Computed values

At the DFT-HSE06 level, an Ag–S defect pair (Ag_{Zn}–S_{O}) in wurtzite OZn [P6_3mc] shows a metastable (2+/3+) level relative to the valence band maximum of 1.34 eV, a metastable (2+/3+) level's depth below the conduction band minimum of 1.19 eV, a metastable (+/2+) level relative to the valence band maximum of 0.33 eV, a metastable (+/2+) level's depth below the conduction band minimum of 2.20 eV, a metastable (0/+) level relative to the valence band maximum of 0.54 eV and a metastable (0/+) level's depth below the conduction band minimum of 1.99 eV.

At the DFT-r2SCAN level, Au2MgScZn2(10-11) surface [P-3m1] (terminated by Sc over Zn and, on the other side, terminated by Zn over Au) shows an average surface energy of the two slab faces of 1.29 J/m2 and an average tensile surface stress (τ11 + τ22)/2 of 0.8 N/m.

According to r2SCAN+rVV10, a neutral Mg vacancy in MgCdTe2 [I-42d] (Mg-rich) has a formation enthalpy of 4.15 eV.

At the r2SCAN with HSE06 band edges level, Dy on Hf's site in Hf7TiO16 [P1] (site 1a at 0.97 0.99 0.49) shows a ZPL (e⁻ capture at q = 0) of 3.90 eV, an E_rel (e⁻ capture at q = 0) of 1.22 eV, a ⟨ħω⟩ (e⁻ capture, initial q = 0) of 55 meV, a Huang–Rhys factor (lower bound) for electron capture in the 0 charge state of 22.1, a classical electron capture barrier ΔEb (initial charge 0) of 1.47 eV and a luminescence band maximum for radiative capture of an electron by the defect with charge 0 of 2.68 eV.

At the DFT-r2SCAN level, a random alloy of BxFe1−xAs (x = 0.969) [F-43m] shows an average boron–arsenic nearest-neighbour (NN) separation of 2.08 angstrom and an average iron–arsenic nearest-neighbour (NN) separation of 2.22 angstrom.

At the DD-RSH-CAM level, Li on Ca's site in Ba3Ca2Si2N6 [C2/c] (remark: further charges may be stable) shows a (−/0) level relative to the valence band maximum of 0.76 eV and a (−/0) level's depth below the conduction band minimum of 2.35 eV.

At the DFT-r2SCAN level, Al3Fe2Si(100) surface [Fd-3m] (terminated by 4 Al over Al and, on the other side, terminated by Al over 2 Fe) shows an average surface energy of the two slab faces of 1.69 J/m2 and an average tensile surface stress (τ11 + τ22)/2 of 0.8 N/m.

According to DFT-HSE06, CaO6Ta2(010) surface [Pnma] (terminated by a half layer of CaO2 over O, from the bulk band edges) has a CBM depth below vacuum of 2.79 eV.

According to r2SCAN with HSE06 band edges, a B atom occupying a Sn lattice site (B_{Sn}) in Heusler Ru2SnTi [Fm-3m] (in the growth regime where the defect forms most readily) has a formation energy (EF = Eg/2) of 1.56 eV.

According to r2SCAN with HSE06 band edges, Ni on Zn's site in zinc-blende ZnSe [F-43m] (remark: further charges may be stable) has a number of unpaired electrons in the +1 charge state of 3, a number of unpaired electrons in the 0 charge state of 2 and a number of unpaired electrons in the -1 charge state of 1.

According to r2SCAN with HSE06 band edges, a Tl atom occupying a Pb lattice site (Tl_{Pb}) in O9Pb3Ti2Zr [Cm] (at (0.33, 0, 0.33), Wyckoff 2a) (remark: further charges may be stable) has a (−/+) level relative to the valence band maximum of 0.57 eV and a (−/+) level's depth below the conduction band minimum of 2.81 eV.

According to DFT-r2SCAN, the (111) surface of L12 TiCo3 [Pm-3m] (ending in TiCo3 over TiCo3) has an outward relaxation of surface Ti atoms relative to the slab center of 0.03 angstrom and an outward relaxation of surface Co atoms relative to the slab center of -0.05 angstrom.

According to r2SCAN+rVV10, anti-Th3P4-type Bi3La4(100) surface (terminated by Bi over 2 La) has a workfunction of 3.32 eV.

At the r2SCAN with HSE06 band edges level, interstitial H in Be2SnGeAs4 [I-4] shows a ZPL (e⁻ capture at q = 0) of 0.88 eV, an E_rel (e⁻ capture at q = 0) of 0.29 eV, a ⟨ħω⟩ (e⁻ capture, initial q = 0) of 84 meV, a classical electron capture barrier ΔEb (initial charge 0) of 0.29 eV, a luminescence band maximum for radiative capture of an electron by the defect with charge 0 of 0.58 eV and a photoluminescence linewidth at 300 K for recombination of a conduction-band electron with the defect in charge state 0 of 0.38 eV.

At the r2SCAN+U level, a random alloy of CaNixFe1−xSi2O6 (x = 0.5) [C2/c] shows an average magnitude of the local Fe spin moment (atomic spheres) of 3.45 μ_B and an average magnitude of the local Ni spin moment (atomic spheres) of 1.73 μ_B.

At the DFT-r2SCAN level, CuGe4La2Ni(001) surface [Amm2] (terminated by a half layer of Ge over La) shows a workfunction of 4.20 eV.

At the DD-RSH-CAM level, Te on Sb's site in CsK2Sb [Fm-3m] (remark: further charges may be stable) shows a (0/+) level relative to the valence band maximum of 2.11 eV and a (0/+) level's depth below the conduction band minimum of 0.01 eV.

At the DD-RSH-CAM level, H in an interstitial position (H_{i}) in F6SnZn [R-3] shows a (−/+) level relative to the valence band maximum of 8.85 eV and a (−/+) level's depth below the conduction band minimum of 1.90 eV.

According to DFT-HSE06, C6H8MnO4(11-1) surface [C2/c] (terminated by H over H and MnHO, from the bulk band edges) has a CBM depth below vacuum of 1.21 eV.

According to DD-RSH-CAM, a Si atom occupying an Al lattice site (Si_{Al}) in Al2P4Sr3 [C2/c] (remark: further charges may be stable) has a (0/+) level relative to the valence band maximum of 1.96 eV, a (0/+) level's depth below the conduction band minimum of 0.22 eV, a (−/0) level relative to the valence band maximum of 1.98 eV and a (−/0) level's depth below the conduction band minimum of 0.20 eV.

At the r2SCAN+rVV10 level, PbTiO3 [P21/m] shows an energy cost of exfoliation per unit area (ΔE_exf) of 26.9 meV/Å², a layer exfoliation energy (ΔE_exf) of 59 meV/atom and a single-layer ionization energy (IE) of 5.09 eV.

At the RPA+ on r2SCAN's orbitals level, Cr migration by the interstitial mechanism in ZnTe (zinc-blende, charge +1, unpaired electrons: 5) (remark: this method missed its lab check) shows a 3D migration barrier of 0.29 eV.

According to DFT-r2SCAN, Al and Ta on each other's sites in Sr4AlTaO8 [Cmmm] (charge: 0) has a total energy change on exchanging the positions of two nearby atoms of 0.60 eV.

At the r2SCAN+U level, LuO4W(11-1) surface [P2/c] (terminated by O over 2 O, from the bulk band edges) shows a CBM depth below vacuum of 3.58 eV.

According to r2SCAN with HSE06 band edges, a vacancy on the S sublattice (V_{S}) in CuLaOS [P4/nmm] (in the growth regime where the defect forms most readily) (remark: further charges may be stable) has a defect formation energy at the valence band maximum (q = +2) of 0.85 eV, a defect formation energy at the valence band maximum (q = 0) of 2.22 eV, a defect formation energy at the valence band maximum (q = -1) of 4.78 eV and a defect formation energy at the valence band maximum (q = -2) of 7.26 eV.

According to DFT-r2SCAN, ordered PbZr0.5Ti0.5O3(100) surface [I4mm] (terminated by 2 O over Pb2ZrTiO2, from the bulk band edges) has a CBM depth below vacuum of 2.29 eV.

According to DFT-r2SCAN, η-CFe6W6(111) surface (terminated by 3 W over Fe) has a workfunction of 4.59 eV.

At the r2SCAN with HSE06 band edges level, a vacancy on the O sublattice (V_{O}) in ordered Sr0.25Ca0.75HfO3 [Pm] (Wyck. 1b, frac. coords. 0.09 0.5 0.49) (remark: further charges may be stable) shows an emission FWHM at 300 K for hole capture in charge state +1 of 0.66 eV.

According to r2SCAN with HSE06 band edges, H in an interstitial position (H_{i}) in ordered Mg0.2Zn0.8O [P3m1] has a (0/+) level relative to the valence band maximum of 2.67 eV and a (0/+) level's depth below the conduction band minimum of 0.05 eV.

At the r2SCAN with HSE06 band edges level, C on Sb's site in half-Heusler NbRuSb [F-43m] (in the growth that favours it most) shows a defect formation energy at the valence band maximum (q = +1) of 5.20 eV, a defect formation energy at the valence band maximum (q = 0) of 5.61 eV and a defect formation energy at the valence band maximum (q = -1) of 6.08 eV.

At the r2SCAN+rVV10 with HSE06 band edges level, H in an interstitial position (H_{i}) in OSn [Pmn2_1] shows a (−/+) level relative to the valence band maximum of 1.55 eV and a (−/+) level's depth below the conduction band minimum of 0.53 eV.

According to DFT-HSE06, Ga12O19Sr magnetoplumbite(10-10) surface (terminated by Sr (out of SrGa6O2) over O, a half layer of O, Ga6O2 (out of SrGa6O2) and 2 O, from the bulk band edges) has an ionization potential (IP) of 7.59 eV.